Computed values

Q: What does r²SCAN give for Ti2MoTc (Fm-3m)?
A: The net magnetic moment μ is 0.00 Bohr magnetons per atom.

Q: What does HSE give for CuSi$_2$N$_3$ (#36)?
A: The net magnetic moment μ is 0.00 Bohr magnetons per atom.

Q: What does GGA-PBE give for CsFeWO$_5$ (#20)?
A: The net magnetic moment μ is 0.00 Bohr magnetons per atom.

Q: What does HSE06+D3 give for LuBiO$_4$ (#88)?
A: The net magnetic moment μ is 0.00 Bohr magnetons per atom.

Q: What does GGA-PBE give for Ba2IrC2 (Pnma)?
A: The net magnetic moment μ is 0.00 Bohr magnetons per atom.

Q: What does GGA-PBE give for Sr$_2$SeI$_2$ (#164)?
A: The net magnetic moment μ is 0.00 Bohr magnetons per atom.

Q: What does r²SCAN give for CuFeS2 (Cm)?
A: The net magnetic moment μ is 0.00 Bohr magnetons per atom.

Task: estimate the GGA-PBE result for UAlSi (#191).
Answer: net magnetic moment μ 0.00 Bohr magnetons per atom

Q: What does GGA-PBE give for MgInBr$_3$ (#62)?
A: The net magnetic moment μ is 0.00 Bohr magnetons per atom.

Task: estimate the r2SCAN+rVV10 result for Li$_5$PO (#62).
Answer: net magnetic moment μ 0.00 Bohr magnetons per atom

Task: estimate the r²SCAN result for ScAl$_2$Cr$_3$S$_8$ (#166).
Answer: net magnetic moment μ 0.76 Bohr magnetons per atom

Task: estimate the r2SCAN+rVV10 result for ordered RbFe$_2$Se$_{1.5}$S$_{1.5}$ (#6).
Answer: net magnetic moment μ 0.00 Bohr magnetons per atom